First-principles data

Calculations on Be2Cd2SnPb3As8 in C2, no. 5 with PET-OMAD-S (machine-learned potential) yield an incompressibility of 53 GPa.

With SevenNet-0 (machine-learned potential), we obtain for YPdAs in P63mc, no. 186 an incompressibility of 88 GPa.

Calculations on V8Co in I4/mmm, no. 139 with MEAM (force field) yield an incompressibility of 159 GPa.

Calculations on Be2SeTe in I-42d, no. 122 with PET-MAD-S 1.6 (machine-learned potential) yield an incompressibility of 65 GPa.

Calculations on Ca2Ni2GaC in Immm with PBEsol yield an incompressibility of 84 GPa.

Calculations on Hg2ZnCd7S4Se6 in Cm, no. 8 with Stillinger-Weber (force field) yield an incompressibility of 59 GPa.

With r2SCAN, we obtain for TaAgPt3 in Cm, no. 8 an incompressibility of 229 GPa.

Calculations on FeIr8 in I4/mmm with MACE-MPA-0 (machine-learned potential) yield an incompressibility of 384 GPa.

Calculations on Ga4BP5 in R3m with PBEsol yield an incompressibility of 93 GPa.

With PBEsol, we obtain for WCr5 in C2/m, no. 12 an incompressibility of 285 GPa.

With PBEsol, we obtain for FeBi2HfO6 in P21/c, no. 14 an incompressibility of 151 GPa.

With PBEsol, we obtain for Ba2SrAg in R3m an incompressibility of 11 GPa.

Calculations on LaPTe in Pnma, no. 62 with PBEsol yield an incompressibility of 66 GPa.

Calculations on TaSe2 in R-3m with r2SCAN+D3(BJ) yield an incompressibility of 42 GPa. Experimentally, TaSe2 (phase not stated) has a bulk modulus of 44 GPa.

Calculations on AuSn5P4 in I4/mmm, no. 139 with PET-MAD-S 1.6 (machine-learned potential) yield an incompressibility of 74 GPa.

With MACE-MPA-0 (machine-learned potential), we obtain for Ca3Y3P3TeS2 in Cm an incompressibility of 61 GPa.